RaSr3 (Pm-3m) by anisotropic Eliashberg theory in r2SCAN -> Tc within anisotropic Migdal-Eliashberg theory at the r2SCAN level 0.0 K
fluorite-type H2Rh by anisotropic Eliashberg theory in r2SCAN -> Tc within anisotropic Migdal-Eliashberg theory at the r2SCAN level 0.4 K
Li2RhH3 (Immm) by anisotropic Eliashberg theory in r2SCAN -> Tc within anisotropic Migdal-Eliashberg theory at the r2SCAN level 1.0 K
CaPdH (P4/mmm) by anisotropic Eliashberg theory in r2SCAN -> Tc within anisotropic Migdal-Eliashberg theory at the r2SCAN level 0.8 K